Simulation summary

We ran r²SCAN on the (0001) surface of Zr2NbB6 [P6/mmm] and found that its surface energy γ is 3.5 J/m^2.
We ran r²SCAN on the (010) surface of C2 N1 Zr3 [Immm, No. 71] and found that its surface energy γ is 1.6 J/m^2.
When the (102) surface of Ga3 O2 Y6 [I4/mmm, No. 139] is calculated with r2SCAN+rVV10, the surface energy γ is 1.3 J/m^2.
We ran r2SCAN+rVV10 on the (121) surface of Pd1 Se1 [P4₂/m, No. 84] and found that its surface energy γ is 0.9 J/m^2.
When the (100) surface of KTaO3 [Pm-3m] is calculated with r²SCAN (remark: may be polar), the surface energy γ is 1.6 J/m^2.
When the (310) surface of Co4 Sm1 Sn6 [I4̄2m, No. 121] is calculated with r2SCAN+rVV10, the surface energy γ is 1.2 J/m^2.
When the (001) surface of C4 Hf1 Nb4 [I4/m, No. 87] is calculated with r²SCAN, the surface energy γ is 1.8 J/m^2.
We ran r²SCAN on the (101) surface of C1 Sc5 [C2/m, No. 12] and found that its surface energy γ is 1.2 J/m^2.
We ran r²SCAN on the (114) surface of Mg4InGa7Sn4N16 [I-4] and found that its surface energy γ is 1.9 J/m^2.
When the (101) surface of Pt1 Ta1 [P4/mmm, No. 123] is calculated with r²SCAN, the surface energy γ is 2.4 J/m^2.
We ran r²SCAN on the (100) surface of Ga26 N27 Pb1 [Fm3̄m, No. 225] and found that its surface energy γ is 0.7 J/m^2.
We ran r²SCAN on the (201) surface of Co5 Fe11 [P4/mmm, No. 123] and found that its surface energy γ is 2.8 J/m^2.
When the (0001) surface of Ti3GeC2 [P63/mmc] is calculated with r²SCAN, the surface energy γ is 2.4 J/m^2.
We ran r²SCAN on the (105) surface of Ge2 La1 Nb2 [I4/mmm, No. 139] and found that its surface energy γ is 1.6 J/m^2.
We ran r2SCAN+rVV10 on the (001) surface of CuGe2As3 [Cc] and found that its surface energy γ is 0.8 J/m^2.
When the (100) surface of Bi16SiO19(SO3)7 [P1] is calculated with r²SCAN (remark: may be polar), the surface energy γ is 0.5 J/m^2.
We ran r²SCAN on the (112̄) surface of N6 Sr5 Ti2 [C2/c, No. 15] and found that its surface energy γ is 0.9 J/m^2.
When the (221) surface of L21 MgNi₂Sb (NM calculation) is calculated with GGA-PBEsol (remark: perhaps lowered by a distortion), the surface energy γ is 1.0 J/m^2.
When the (110) surface of Ba3 Cd1 O1 [I4/mcm, No. 140] is calculated with r2SCAN+rVV10, the surface energy γ is 0.5 J/m^2.
We ran r²SCAN on the (112) surface of Ag2 O4 Si1 Zn1 [I4̄, No. 82] and found that its surface energy γ is 0.8 J/m^2.
We ran r2SCAN+rVV10 on the (111̄) surface of Cu1 Rb1 Te2 [P2₁/c, No. 14] and found that its surface energy γ is 0.3 J/m^2.
When the (013) surface of Ag6 Mg1 Zn6 [Immm, No. 71] is calculated with r²SCAN, the surface energy γ is 1.0 J/m^2.
When the (001) surface of Cu1 In1 Ti2 [P4/mmm, No. 123] is calculated with r2SCAN+rVV10, the surface energy γ is 2.0 J/m^2.
We ran r²SCAN on the (112) surface of NbMnP [Pnma] and found that its surface energy γ is 1.9 J/m^2.